Compound  Space group  Theory  Result
KPd2Se3  R-3m  r2SCAN+rVV10  mean Bader charge (K) 0.82 e; mean Bader charge (Pd) 0.16 e; mean Bader charge (Se) -0.38 e
C16H13NO  P-1  r2SCAN+rVV10  mean Bader charge (C) 0.09 e; mean Bader charge (H) 0.09 e; mean Bader charge (O) -1.26 e; mean Bader charge (N) -1.37 e
Y3Al2Ge4  P-1  r²SCAN  mean Bader charge (Y) 1.56 e; mean Bader charge (Al) 1.32 e; mean Bader charge (Ge) -1.83 e
YSc2ZrO  P4/mmm  r²SCAN  mean Bader charge (Y) 1.01 e; mean Bader charge (Sc) 1.05 e; mean Bader charge (Zr) -1.54 e; mean Bader charge (O) -1.56 e